Computed values

Compound, Symmetry, System, Method, Remark, Result
Si substituting for Ni at the coincidence interface of Si-terminated NiSi2(111) with N-terminated TiN(111), -, "Γ = 1/0.88 nm⁻² (antisite atoms), 7:12 surface-cell registry, azimuthal rotation 10.9°, TiN strained -2.8% and -2.8%", r2SCAN, "not checked against measurements; an idealized interface, with no sites tried inside the TiN", "segregation energy at the most stable site, relative to a substitutional site in bulk NiSi2 (negative = favorable segregation) -1.54 eV"
single Cu adatom at an A-type step on Cu(111) with Sn in every other edge site, -, -, transition-state theory on r2SCAN+rVV10, "this method missed its lab check on barriers; the adatom is metastable, as it's lower once it enters or rearranges the surface; the added element's arrangement is assumed; the prefactor is assumed, and may be tenfold off", "exchange-mediated step-descent rate per path, 25 °C 5.3e+09 s⁻¹; exchange-mediated step-descent rate per path, 100 °C 1.9e+10 s⁻¹; exchange-mediated step-descent rate per path, 250 °C 8.4e+10 s⁻¹"
the aqueous cleavage of the Si-N bond of SiF3-N(SiH3)2 (a cluster model of silicon nitride) by water, -, "2 further explicit waters, in pure water, associative path", PBE0-D3(BJ)/SMD//B3LYP-D4, this method missed its lab check, "Gibbs free energy of the reactant complex relative to the separated reactants at 25 °C 30.7 kJ mol⁻¹; G(TS1) − G(separated reactants) for Si–O formation at 25 °C 34.2 kJ mol⁻¹; G(first intermediate, adduct) − G(separated reactants) at 25 °C 8.6 kJ mol⁻¹; ΔG_TS2 relative to the free reactants (Si-O bond forming, T = 25 °C) 47.8 kJ mol⁻¹; Gibbs free energy change from the separated reactants to the second intermediate, an adduct, at 25 °C 35.9 kJ mol⁻¹; Gibbs free energy of TS3 (Si-O bond cleavage and H transfer) relative to the separated reactants at 25 °C 48.1 kJ mol⁻¹"
ordered GeSe0.75S0.25, P-1, "point defect Ag_i, alloy with an ordered atomic arrangement", HSE06, -, "nearest-neighbour distance dNN of Ag (neighbour: Ge), charge +1 2.47 angstrom; nearest-neighbour distance dNN of Ag (neighbour: S), charge -1 2.48 angstrom"
gas-phase protolysis Mo(N(CH3)2)4 + (CH3)3CNH2 → Mo((CH3)3CNH)(N(CH3)2)3 + HN(CH3)2, -, -, PW6B95-D3(BJ)//ωB97X-D3(BJ), the same calculation in ωB97M-V missed its lab check on transition metals' reaction enthalpies, ΔHr(T = 298 K) 0.9 kJ mol⁻¹
gas-phase abstraction Nb((CH3)3CN)(N(CH3)2)3 + OH → Nb(CH3C(CH2)(CH3)N)(N(CH3)2)3 + H2O, -, -, PW6B95-D3(BJ)//ωB97X-D3(BJ), the same calculation in ωB97M-V missed its lab check on transition metals' reaction enthalpies, ΔHr(T = 298 K) -56.3 kJ mol⁻¹
a-Ta2O5 (4.7 OH/nm²), -, "surface O atom (bonded to 2 Ta, and to Hf of the adsorbate; 1.9 Å below the adsorbate-free surface's top heavy atom) beside the adsorbed product of the step O-H* + O-Hf(NEtMe)3* → (O)2Hf(NEtMe)2* + HNEtMe (earlier: Hf(NEtMe)4 binds at O-H and loses NEtMe as HNEtMe), adsorption density 0.79 nm⁻²", r2SCAN ΔSCF on r2SCAN+rVV10 geometries, "its lab check passed, but had no case like this; one small patch, and a learned potential made the glass; the surface is metastable, as it has a lower form; the product may have lower forms", "O 1s core-level binding energy (CLBE, from the surface's pre-adsorption vacuum level, aligned to one measured peak) 535.12 eV; oxygen 1s core-electron binding energy shift (ΔCEBE) from the same level in the substrate -0.11 eV; initial-state component of the O 1s binding energy shift with respect to the substrate line -0.25 eV; final-state component of the O 1s CLS (referenced to the substrate line) 0.14 eV"
stibnite Sb2S3, Pnma, "point defect Mo_Sb, at the 4c position, 5 × S at ⟨d⟩ = 2.70 Å", r2SCAN+rVV10, -, "nearest-neighbour distance dNN of Mo (neighbour: S), charge 0 2.43 angstrom; Mo off-site displacement, q = 0 0.30 angstrom; nearest-neighbour distance dNN of Mo (neighbour: S), charge -2 2.44 angstrom; Mo off-site displacement, q = -2 0.29 angstrom"
"Si(111), with one H on each top Si atom", -, "etch step (*Si)3SiH + Br(g) → (*Si)3Si• + HBr(g) (Br• taking H), 1.15 nm² cell", RPBE//r2SCAN+rVV10, r2SCAN+rVV10 missed its lab check on barriers; a barrierless path may exist; semilocal DFT tends to lower or remove radicals' barriers; the saddle may be that of another motion; without the halogen atom's spin-orbit coupling, ΔETS vs. isolated reactants -0.60 eV
amorphous GaZnO_x (Ga/Zn = 5/1), -, "O atom (bonded to 3 Ga; 3.74 Å from the defect) at interstitial H (charge +1; as a hydroxyl; nearest metals Ga at 2.3 Å, Ga at 2.4 Å, Ga at 2.7 Å, Ga at 2.9 Å and Ga at 3.1 Å)", r2SCAN, "not checked against measurements; a learned potential made the glass; without the cell's charged background, about 0.2 eV higher per unit of positive charge; with the core hole its sign may differ", O 1s XPS binding energy shift (initial-state approximation) referenced to the mean of all O sites in the defect-free film 0.53 eV; initial-state ΔBE(O 1s) vs. the same atom without the defect 0.07 eV
Co, Fm-3m, "N_i–N_i defect pair, 108-site supercell, N–N distance 4.31 Å, no shared host neighbors, each N coordinated by 6 Co", r2SCAN, -, change in relaxation volume upon pair formation -0.2 Å^3; maximum host-atom displacement 0.12 angstrom; partial charge on nitrogen from Bader analysis -1.21 e; shortest N-Co interatomic distance 1.87 angstrom
nitrided SiO2 on the polar faces of 4H-SiC, -, C atom (bonded to 1 H at 1.11 Å and 3 Si at 1.86 to 1.90 Å; bonded to the added H; 1.1 Å into the 4H-SiC from the interface at the C face (000-1) of 4H-SiC) at interstitial H (charge 0; spin moment 1 μB; 2.1 Å into the 4H-SiC from the interface at the C face (000-1) of 4H-SiC) in a stack, HSE06 ΔSCF, atoms' shifts narrowly missed their lab check; one small model of the interface; the mean of any spin-split line, ΔBE(C 1s) vs. the interior average of defect-free 4H-SiC 0.27 eV
the gas-phase protolysis WOFI3 + HI → WOI4 + HF, -, -, CCSD(T)//ωB97X-D3(BJ), the same calculation in ωB97M-V missed its lab check on transition metals' reaction enthalpies, ΔHr(T = 298 K) 10.5 kJ mol⁻¹
Al on the Hf site of an amorphous HfO2 film stacked between Ru(0001) electrodes, -, "8-fold O-coordinated site in a-HfO2, 5.5 Å from the electrode's outermost plane at interface 1, 10.5×10¹³ cm⁻²", r2SCAN, one site in one model, equilibrium defect charge state at the electrode's Fermi level -1 e; electrons donated by the defect to the electrode (Bader) -0.38; atoms-in-molecules (AIM) net charge on the aluminum atom 2.60 e; minimum bond length at the Al atom (Al–O bond) 1.870 angstrom
"unsupported 12-cation-layer slab model of the (10-10) surface of α-Al2O3 (corundum, R-3c)", -, "orientation given for a 4.8 × 4.8 × 13.0 Å bulk cell, top and bottom each with 2 × (O exchanged for 2 F) per 62 Å²", r2SCAN+rVV10, not checked against measurements, absolute vacuum-level difference between the two surfaces 0.00 eV
amorphous In-Ga-Zn oxide (In:Ga:Zn = 10:1:1), -, "Ga atom (neighbours O at 1.80, 1.83 and 1.87 Å; H at 1.64 Å; nearest metal Zn at 3.12 Å; 1.64 Å from the defect) at an O vacancy holding one H (charge +1; as H on metal; the missing O was bonded to 3 In and 1 Ga; nearest metals Ga at 1.9 Å, In at 2.3 Å, In at 2.5 Å, In at 2.8 Å and In at 3.5 Å)", LAK ΔSCF on r2SCAN geometries, "not checked against measurements; a learned potential made the glass; without the cell's charged background, about 0.2 eV higher per unit of positive charge", Ga 2p core-level shift (CLS) from the mean Ga binding energy in the pristine film 0.32 eV
amorphous InGaZnO4, -, "O atom (neighbours Ga at 1.86 Å (which has 5 O), Ga at 2.01 Å (5 O), In at 2.11 Å (5 O); H at 2.21 Å; 2.21 Å from the defect) at an O vacancy with one H 2.6 Å away (charge -1; as H on metal; the missing O was bonded to 1 In, 1 Ga and 1 Zn; the metals nearest to the vacant site are In at 1.5 Å, Ga at 1.6 Å, Ga at 2.6 Å, Ga at 3.5 Å and Ga at 3.6 Å)", HSE06 ΔSCF on r2SCAN geometries, "not checked against measurements; a learned potential made the glass; the structure isn't a minimum in HSE06; metals trap two of the electrons, and in HSE06 such forms are almost never as stable as charge +1; without the cell's charged background, about 0.2 eV higher per unit of positive charge", O 1s core-level shift (CLS) from the mean O binding energy in the pristine film -0.93 eV
a-In–Ga–Zn–O with cation ratio In:Ga:Zn = 1:3:2, -, "Ga atom (bonded to 5 O; to 4 O without the defect; 2.87 Å from the defect) at interstitial H (charge -1; as a hydroxyl; nearest metals Ga at 2.5 Å, Zn at 2.5 Å, Zn at 2.6 Å, Ga at 2.7 Å and In at 2.9 Å)", HSE06 on r2SCAN geometries, "such values missed their lab check; a learned potential made the glass; metals trap two of the electrons, and in HSE06 such forms are almost never as stable as charge +1; includes a lasting rearrangement of the glass", C_Q(⁷¹Ga) 11.5 MHz
the reaction HCOOH* + Cl* → HCOO* + HCl* on Mo(321) precovered with 7.2 Cl per nm², -, 1.11 nm² cell, optB88-vdW//rev-vdW-DF2, "the same calculation in rev-vdW-DF2 missed its lab check on clean surfaces' barriers; the barrier may be too high, as the path starts above the reactants' lowest state; the layer rearranges into a higher form than its reference, and a lower one may exist", reverse Ea relative to isolated adsorbed products 0.62 eV
α-Ge, -, "nearest-neighbor Al_Ge–N_Ge pair, lowest-energy configuration for each charge state", DD-r2SCAN, -, "P_min (q = 0), lowest principal value of the elastic dipole tensor Pij (P > 0 for expansion) -12.6 eV; intermediate principal elastic dipole component, charge 0 (sign convention: positive = expansive) -11.4 eV; elastic dipole tensor, max. principal value (q = 0, > 0 for expansion) -11.4 eV"
"AlI4 adsorbate on D0₂₃-type ZrAl3(110), Al termination", -, -, optB88-vdW//rev-vdW-DF2, "the same calculation in rev-vdW-DF2 missed its lab check; some starts fell apart, so it may be short-lived", formation energy w.r.t. Al(s) + HI(g) + H2(g) -6.29 eV
single Mg adatom on the Zn(0001) surface, -, -, RPBE, the same calculation in r2SCAN+rVV10 missed its lab check on metal adatoms, ΔE_ads from the free atom (negative = exothermic) -0.372 eV
Al2O3 on (0001) GaN, -, Ga atom (bonded to 1 O at 1.91 Å and 3 N at 1.93 to 1.94 Å; bonded to the added O; 1.7 Å into the GaN from the interface at the N face (000-1) of GaN) at an N dangling bond (backed by three Ga) with O in place of the N (charge 0; 1.2 Å into the GaN from the interface at the N face (000-1) of GaN) in a stack, r2SCAN ΔSCF on HSE06 geometries, atoms' shifts narrowly missed their lab check; one small model of the interface; the glass has partly ordered, Ga 2p core-level shift relative to the mean binding energy inside defect-free GaN 0.39 eV
rutile GeO2, -, "nearest-neighbor F_O–Si_Ge pair, charge +1, atom: O with 1 Si at 1.70 Å and 2 Ge at 1.89 Å, 1.7 Å from the defect", r2SCAN ΔSCF, such values missed their lab check, ΔBE(O 1s) vs. defect-free bulk 0.86 eV; initial-state contribution to the O 1s core-level shift relative to the perfect crystal 0.55 eV; final-state term of the O 1s CLS (referenced to the defect-free bulk) 0.31 eV